DFT results

Calculations on an O atom (bonded to 1 In and 2 Ga; 2.79 Å from the defect) at an O vacancy (charge +2; the missing O was bonded to 1 In and 2 Ga; nearest metals Ga at 1.8 Å, In at 2.1 Å, Ga at 2.6 Å, Ga at 3.2 Å and In at 3.3 Å) in amorphous In-Ga-O with In:Ga = 1:2 with LAK on r2SCAN geometries (remark: such values missed their lab check; a learned potential made the glass; includes a lasting rearrangement of the glass) yield an electric quadrupole coupling constant C_Q of the O-17 nucleus of 5.08 MHz. Calculations on an O atom (bonded to 2 Ga and 1 Zn; 2.90 Å from the defect) at interstitial H (charge +1; as a hydroxyl; nearest metals Ga at 2.4 Å, Ga at 2.5 Å, Zn at 2.5 Å, Ga at 2.6 Å and Ga at 3.4 Å) in amorphous Ga-Zn-O with Ga:Zn = 2:1 with HSE06 on r2SCAN geometries (remark: such values missed their lab check; a learned potential made the glass; includes a lasting rearrangement of the glass) yield an electric quadrupole coupling constant C_Q of the O-17 nucleus of 6.54 MHz.